compound & theory & remark & log₁₀ of the desorption rate coefficient in s⁻¹ at 200 °C & log₁₀ of the desorption rate coefficient in s⁻¹ at 300 °C & log₁₀ of the desorption rate coefficient in s⁻¹ at 400 °C \\
\hline
adsorbed C$_2$H$_4$ on W(110) & detailed balance with unit sticking on r²SCAN+rVV10//rev-vdW-DF2 & the same calculation in rev-vdW-DF2 missed its lab check on binding energies & -6.9 & -2.7 & 0.2 \\